Simulation summary

AlIn3Ge2S2 (C2, monoclinic)
functional: PBEsol
theoretical band gap: 0.32 eV

HgAl4Sb4S (R3m)
functional: PBEsol
V/N: 28.4 Å³/atom

ordered Bi2Te0.5Se2.5 (Cm, monoclinic)
functional: rVV10
formation energy: -0.36 eV/atom

Cu2InAlTe4 (I-4)
functional: HSE06
V/N: 29.1 Å³/atom

SnGe3 (P3m1), -3% uniaxial strain along [11-20], other dimensions held
functional: r²SCAN-L
density of electronic states g(E) within roughly 0.2 eV on either side of the Fermi level: 0.064 states/eV per atom
total energy per atom referenced to zero strain: 10.51 meV atom⁻¹
applied uniaxial stress (σ > 0 for tension): -3.865 GPa

ordered Sn0.125Si0.875 (R3m, rhombohedral)
functional: PBE0
theoretical minimum vertical band gap: 1.673 eV

CsRb2InBr4 (P2/m), +1.2% uniaxial strain along [010]
functional: optB88-vdW
theoretical band gap: 3.15 eV

In2Al2P3As (Amm2)
functional: PBEsol
V/N: 23.4 Å³/atom